{"compound": "Ca2Ga5Sn", "space_group": "Cmcm", "method": "DFT-r2SCAN", "interband imaginary permittivity ε″ at 0.5 eV": 58, "interband imaginary permittivity ε″ at 0.75 eV": 39, "interband imaginary permittivity ε″ at 1 eV": 38, "interband imaginary permittivity ε″ at 1.25 eV": 30, "interband imaginary permittivity ε″ at 1.5 eV": 32, "interband imaginary permittivity ε″ at 2 eV": 29}
{"compound": "Sn3IrRh4Sr2", "space_group": "P-4m2, tetragonal", "method": "DFT-r2SCAN", "real part of the dielectric constant at a wavelength of 633 nm": -4.1, "ε″(633 nm)": 17}
{"compound": "Sr2Zn3GaSn4", "space_group": "P-4m2", "method": "DFT-r2SCAN", "Zn 3d PDOS per atom integrated over occupied states": 10, "occupied Zn 3d band center relative to the Fermi level [eV]": -7.89, "Ga 4s PDOS per atom integrated over occupied states": 1.3, "occupied Ga 4s band center relative to the Fermi level [eV]": -6.58, "Ga 4p PDOS per atom integrated over occupied states": 2.3, "occupied Ga 4p band center relative to the Fermi level [eV]": -4.09}
{"compound": "Fr2ReF7", "space_group": "C2/c", "method": "DFT-r2SCAN", "mean atoms-in-molecules (AIM) basin volume for Fr [Å^3]": 39.4, "mean atoms-in-molecules (AIM) basin volume for Re [Å^3]": 9.7, "mean atoms-in-molecules (AIM) basin volume for F [Å^3]": 15.1}
{"compound": "WScCa2O6", "space_group": "P2_1/c, monoclinic", "method": "r2SCAN+U", "mean atoms-in-molecules (AIM) basin volume for Ca [Å^3]": 11.6, "mean atoms-in-molecules (AIM) basin volume for Sc [Å^3]": 8.2, "mean atoms-in-molecules (AIM) basin volume for W [Å^3]": 9.5, "mean atoms-in-molecules (AIM) basin volume for O [Å^3]": 13.4}
{"compound": "Rh3Sb", "space_group": "Pm-3m, cubic", "method": "DFT-r2SCAN", "Drude plasma frequency [eV]": 3.58, "square root of the mean-square Fermi velocity [×10⁵ m/s]": 4.47, "interconnect figure of merit ρλ [×10⁻¹⁶ Ω m²]": 17.4}
{"compound": "MgPaPuO6", "space_group": "P-31c", "method": "r2SCAN+U", "magnetization [T]": 0.29}
{"compound": "NbV5C3", "space_group": "C2/m", "method": "DFT-r2SCAN", "σ_abs/V for a small spherical nanoparticle in water at λ = 400–700 nm [μm²/μm³]": 13, "σ_abs/V for a small spherical nanoparticle in water at λ = 700–1350 nm [μm²/μm³]": 4.9}
{"compound": "YPtZnAl2", "space_group": "I4mm", "method": "DFT-r2SCAN", "Al 3p PDOS per atom integrated over occupied states": 2.5, "occupied Al 3p band center relative to the Fermi level [eV]": -3.46}
{"compound": "strontium hafnate (SrHfO3)", "space_group": "Imma, orthorhombic", "method": "DFT-r2SCAN", "elastic shear modulus [GPa]": 89.4, "Young's modulus E [GPa]": 228, "Poisson's ratio": 0.27, "crystallographic density Dx [g/cm^3]": 7.63, "bulk modulus [GPa]": 167, "universal anisotropy index A^U": 0.22, "measured": "SrHfO3 (orthorhombic perovskite, Pnma): shear modulus 87.9 GPa (ceramic, 298 K, 91% dense, ultrasonic pulse-echo), density 7.6 g/cm³; SrHfO3 (perovskite, Pnma): Young's modulus 220 GPa (polycrystal, 91% dense)"}
{"compound": "GaCo3Tb3", "space_group": "Cmcm, orthorhombic", "method": "DFT-r2SCAN", "resistivity–mean free path product along the worst axis [×10⁻¹⁶ Ω m²]": 39.3, "spin polarization of the current [%]": 21}
{"compound": "CuRh2Mg3", "space_group": "P4/mmm, tetragonal", "method": "DFT-r2SCAN", "resistivity–mean free path product along the worst axis [×10⁻¹⁶ Ω m²]": 12.9}